{"formula": "Ga2ZnCu", "sg": "#123", "xc": "r2SCAN", "density [g/cm3]": 7.62, "formation energy with respect to competing phases [meV atom⁻¹]": 134, "atomization energy per atom [eV atom⁻¹]": 2.71, "electronic density of states at the Fermi level N(EF) [per eV per atom]": 0.32}
{"formula": "AgI3", "sg": "#8", "xc": "r2SCAN+rVV10", "magnetic moment [μB/atom]": 0.00}
{"formula": "NO2PF6", "sg": "#148", "xc": "optB86b-vdW", "atomic volume [Å³/atom]": 12.2}
{"formula": "half-Heusler AuLiSb", "xc": "r2SCAN+rVV10", "atomic volume [Å³/atom]": 20.8}
{"formula": "Ir2MgSi", "sg": "#225", "xc": "PBEsol", "atomic volume [Å³/atom]": 13.3}
{"formula": "Ga3InHg", "sg": "#107", "xc": "r2SCAN", "formation enthalpy [eV atom⁻¹]": 0.08}
{"formula": "BaN2", "sg": "#62", "xc": "r2SCAN+D3, for the best-conducting or the mean polarisation", "energy ħω_pl of the lowest plasma resonance (highest-conductivity or mean polarisation) [eV]": 2.78}
{"formula": "K2SiO3", "sg": "#63", "xc": "r2SCAN", "formation enthalpy [eV atom⁻¹]": -2.52, "experiment": "K2SiO3 (phase not stated): formation enthalpy -1548.1 kJ/mol, or -2.6741 eV/atom (single crystal, 298.15 K, HF solution calorimetry)"}
{"formula": "Bi3O2SCl3", "sg": "#99", "case": "gap: HSE06, wavelength: 589, thickness: 500", "xc": "r2SCAN+rVV10 with independent particles and HSE06's gap, where absorption reaches 1 per μm", "optical absorption edge taken at α = 1 μm⁻¹ [eV]": 1.52}
{"formula": "SnZrS3", "sg": "#62", "xc": "r2SCAN+rVV10, averaged at 300 K", "avg. mh* [m₀]": 0.83}
{"formula": "BaNaBO3", "sg": "#12", "xc": "r2SCAN+rVV10", "density [g/cm3]": 4.57, "atomization energy per atom [eV atom⁻¹]": 5.82}
{"formula": "Zn2(NH2)As", "sg": "Cmcm", "xc": "r2SCAN", "atomic volume [Å³/atom]": 13.8}
{"formula": "Be2Mg2La3Si4", "sg": "#47", "xc": "r2SCAN", "r2SCAN electron-phonon resistivity at 300 K in the lowest-resistivity direction [μΩ cm]": 41.32, "resistivity ratio of the least conductive to the most conductive direction at the r2SCAN level": 1.61, "phonon-limited resistivity at 77 K from the Ziman formula (r2SCAN) [μΩ cm]": 5.38, "phonon-limited temperature coefficient of resistivity α (300 K) [% per K]": 0.40, "electron transport lifetime τtr at 300 K (Drude model, r2SCAN) [fs]": 10.7, "ħω_p (r²SCAN) [eV]": 2.96}
{"formula": "FrGeCl3", "sg": "#160", "xc": "HSE06", "theoretical smallest direct gap [eV]": 2.62}
{"formula": "NiMnAs2", "sg": "#164", "xc": "PBE", "magnetic moment [μB/atom]": 0.00}
{"formula": "TaI2Br2", "sg": "#71", "xc": "G0W0@r2SCAN (with r2SCAN's spin-orbit coupling added)", "theoretical lowest direct G₀W₀ quasiparticle gap including SOC [eV]": 1.99, "smallest vertical gap minus band gap by single-shot GW including spin-orbit effects [eV]": 0.00}
{"formula": "ZnCdGe2O6", "sg": "#147", "xc": "HSE06", "formation enthalpy [eV atom⁻¹]": -1.54}
{"formula": "MgCl2O4", "sg": "#4", "xc": "r2SCAN+rVV10", "magnetic moment [μB/atom]": 0.00}
{"formula": "HfNCl", "sg": "#166", "xc": "derived from a calculation of effective masses (r2SCAN on HSE06+D3's structure, without spin-orbit coupling)", "average in-plane electron effective mass (r2SCAN) [m₀]": 0.59}
{"formula": "ZrTaTe6", "sg": "P-1", "xc": "r2SCAN+rVV10", "spin polarization P of the electric current (P < 0 for minority spin) [%]": 0.0, "r.m.s. velocity on the Fermi surface [10⁵ m/s]": 9.34, "minimum plasma energy ħω_p over all directions [eV]": 1.19, "resistivity–mean free path product [10⁻¹⁶ Ω m²]": 28.7, "(ρλ)_min (best transport axis) [10⁻¹⁶ Ω m²]": 12.3, "ρλ along the worst axis [10⁻¹⁶ Ω m²]": 153.7}
{"formula": "AlNdCa2O5", "sg": "#99", "xc": "r2SCAN", "density [g/cm3]": 4.92}
{"formula": "BiTeI", "sg": "#156", "xc": "HSE06", "theoretical bandgap [eV]": 1.60, "experiment": "optical gap 0.39 eV (295 K, absorption)"}
{"formula": "CsAuO", "sg": "I4/mmm", "xc": "r2SCAN+rVV10", "formation enthalpy [eV atom⁻¹]": -0.95}
{"formula": "rock-salt KH", "xc": "r2SCAN+rVV10", "formation enthalpy [eV atom⁻¹]": -0.31, "experiment": "formation enthalpy -57.74 kJ/mol, or -0.2992 eV/atom (298 K)"}
{"formula": "Ca4Rh3H12", "sg": "Im-3m", "xc": "r2SCAN", "r2SCAN electron-phonon resistivity at 300 K in the lowest-resistivity direction [μΩ cm]": 3.77}
{"formula": "VTi2B4", "sg": "#44", "xc": "r2SCAN", "theoretical bandgap [eV]": 0.00}
{"formula": "Th4AlSn", "sg": "I422", "xc": "r2SCAN", "room-temperature resistivity [μΩ cm]": 39.1}
{"formula": "NaNbO2(OH)2", "sg": "Fdd2", "xc": "PBEsol", "formation enthalpy [eV atom⁻¹]": -1.95}
{"formula": "Th2PON", "sg": "#38", "xc": "HSE06", "formation enthalpy [eV atom⁻¹]": -2.40}
{"formula": "CdRbF3", "sg": "#65", "xc": "r2SCAN", "theoretical bandgap [eV]": 4.15}
{"formula": "Hg7BaTe", "sg": "#139", "case": "treated as non-magnetic", "xc": "r2SCAN+rVV10", "atomic volume [Å³/atom]": 30.3}
{"formula": "Y2O5C", "sg": "#63", "xc": "r2SCAN+D4", "atomic volume [Å³/atom]": 12.0}